First-principles data

With r²SCAN, we obtain for MgCu2-type ZrFe2 a relative volume expansion due to spin polarization of 10.53 % and a Σ_M of 1.99 %.